With PET-OMat-S (machine-learned potential), we obtain for ordered Ba0.5Sr0.5RuO3 (Imm2) a volume per atom of 13 Å³/atom.
With DFT (PBE), we obtain for WSiC2 (P3m1) (-2.4% isotropic strain within the (10-10) plane) a volume per atom of 11 Å³/atom.